DFT results

Q: What does ωB97X-D3(BJ) give for the transition structure for formation of SiCl4 and SnHCl3 via gas-phase ligand exchange of SiHCl3 with SnCl4 (singlet path)?
A: The interatomic distance R(Sn-H) of the incipient bond is 1.95 Å and the Mayer bond order of the incipient Sn···H bond is 0.37.